optB88-vdW//r²SCAN+rVV10 predicts that the reaction [C5H4N]* + Ru(tmm)(CO)3 → [C5H4N]Ru(tmm)(CO)2* + CO (Ru(tmm)(CO)3 = tricarbonyl(trimethylenemethane)ruthenium) at a full inhibitor layer of pyridine (bound by pyridine → C5H4N* + H*; 3.8 per nm²) on bare (001) face of TiSi₂ in the C54 structure (Strukturbericht notation) (1.57 nm² supercell) (remark: not checked against measurements; from a constrained structure, not a true saddle; the slab has a lower form) has a transition-state energy relative to the separated reactants of 3.47 eV and an ETS − EIS, with the adsorbed state as initial state (IS) of 4.29 eV.
transition-state theory on HSE06-D3(BJ)//r²SCAN+rVV10 with a CCSD(T) cluster correction predicts that the reaction Cl* + H* → HCl(g) (recombinative desorption) at two bonded surface atoms (Ge-Cl and Sn-H) on otherwise hydrogen-terminated Ge(110) surface (1.36 nm² surface cell) (remark: r2SCAN+rVV10 missed its lab check on barriers) has a base-10 logarithm of the barrier-crossing rate constant in s⁻¹ at 300 °C of -3.8, a base-10 logarithm of the barrier-crossing rate constant in s⁻¹ at 400 °C of -1.3 and a base-10 logarithm of the barrier-crossing rate constant in s⁻¹ at 500 °C of 0.6.